DFT results

An inhibitor layer of bis(dimethylamino)dimethylsilane (bound by SiMe2(NMe2)2 + H* → SiC4H12N* + C2H7N) on wurtzite-type CoO(0001) surface with a bridging OH coverage of 5.7 nm⁻² (model of the native oxide of Co) (1.40 nm² supercell, coverage of 0.7 molecules/nm²) was studied in r²SCAN+rVV10 (remark: this form may be reached only by further steps), where its HOMO level of the slab relative to vacuum equals -3.89 eV and its vacuum-referenced conduction band minimum (CBM) of the slab equals -2.96 eV.